Sr-Au-Sn compound Sr₂AuSn [P4/mmm, tetragonal] by DFT (r2SCAN) => elastic constant (C11) 63.8 GPa, elastic constant (C12) 24.5 GPa, elastic constant (C13) 26.1 GPa, elastic constant (C33) 78.7 GPa, elastic constant (C44) 25.4 GPa, elastic constant (C66) 22.1 GPa
Zr-Ir-Cu-Al compound Zr₃Ir₂CuAl₃ [P-62m, hexagonal] by DFT (r2SCAN) => field gradient Vzz (Zr) 7.82 ×10²¹ V/m², field gradient's asymmetry (Zr) 0.07, quadrupole coupling size (Zr) 33.3 MHz, highest NQR line (Zr) 9.97 MHz, field gradient Vzz (Cu) 3.48 ×10²¹ V/m², field gradient's asymmetry (Cu) 0.00